Simulation summary

Formula, Symmetry, Case, experiment, Functional, Remark, Result
chalcostibite CuS2Sb, -, "temperature: 600, bands: hse06, doping: 19", -, "Boltzmann transport at a constant relaxation time (r²SCAN's bands fitted to HSE06's, with spin-orbit coupling)", -, Seebeck coefficient with 10¹⁹ holes per cm³ at 600 K from the bands alone 532 μV/K; conductivity mass with 10¹⁹ holes per cm³ at 600 K 1.92 mₑ; complexity factor with 10¹⁹ holes per cm³ at 600 K 2.1; peak power factor with holes at 600 K for 10 fs 36.1 μW/(cm K²); peak power factor with holes at 600 K for 10 fs along the best axis 67.0 μW/(cm K²); ratio of the best axis's peak power factor with holes at 600 K to the worst axis's at that doping 3.6
N4Sc3Zr2, C2/m, -, -, r2SCAN, -, volume 13.1 Å³ per atom
InOSc2 (10-12) surface, P6_3/mmc, -, -, r2SCAN, -, work function 3.18 eV
Zr2InC MAX phase, P63/mmc, -, -, r2SCAN, -, net moment 0.00 μB per atom
Ca4STe3 (11-20) surface, R3m, -, -, r²SCAN+rVV10, -, ionization potential 4.90 eV
Ba4Ir3O10, P2_1/c, -, -, r2SCAN, -, shear modulus 42 GPa; Young's modulus 112 GPa
GaKSb4, Pnma, -, -, Boltzmann equation in r²SCAN+rVV10, -, "share of the lattice thermal conductivity that is tunnelling between modes at 300 K by the Boltzmann equation in r2SCAN 4.58 %; ratio of the best direction's lattice thermal conductivity to the worst's at 300 K by the Boltzmann equation in r2SCAN 4.58; lattice thermal conductivity in its worst direction at 300 K by the Boltzmann equation in r2SCAN 0.73 W/(m K); mean width of the phonons, as a share of their frequency, at 300 K by the Boltzmann equation in r2SCAN 1.47 %; mean lattice thermal conductivity at 300 K by the Boltzmann equation in r2SCAN 1.63 W/(m K)"
CsMnSe3Sm, Cmcm, -, -, r2SCAN, 4f moments left out, net moment 0.00 μB per atom
Pb3SiZr5, P6_3/mcm, -, -, r2SCAN, -, density 9.26 g/cm³; energy above competing phases -43 meV/atom; cohesive energy 5.19 eV/atom; states at Fermi level 0.58 per eV per atom
AlB2, P6/mmm, -, Young's modulus 412 GPa, r2SCAN, -, shear modulus 125 GPa; Young's modulus 309 GPa
Ag2Se2Te (11-1) surface, C2/m, -, -, r²SCAN+rVV10, -, surface energy 0.20 J/m²
AsRhS, P2_13, -, -, r2SCAN, -, net moment 0.00 μB per atom
ZnInAlO4, Cmcm, -, -, r²SCANh, -, energy of formation -2.27 eV per atom
MgHf4N5, I4/m, -, -, r2SCAN, -, bulk modulus 258 GPa
SmAl3(BO3)4, R32, -, -, r²SCAN+rVV10, -, bulk modulus 207 GPa
Be2La2O5 (112) surface, C2/c, -, -, r2SCAN, may be polar, surface energy 1.23 J/m²